gaseous GaCl2(NiPr2), name: dichloro(diisopropylamido)gallium | G0W0@ωB97X-D3(BJ)//ωB97X-D3(BJ) (remark: not checked against measurements) | binding energy of occupied level 20, counted from the highest, with levels of like energy grouped 23.3 eV | binding energy of occupied level 21, counted from the highest, with levels of like energy grouped 24.4 eV | binding energy of occupied level 22, counted from the highest, with levels of like energy grouped 25.0 eV | binding energy of occupied level 23, counted from the highest, with levels of like energy grouped 25.0 eV | binding energy of occupied level 24, counted from the highest, with levels of like energy grouped 26.9 eV | binding energy of occupied level 25, counted from the highest, with levels of like energy grouped 27.2 eV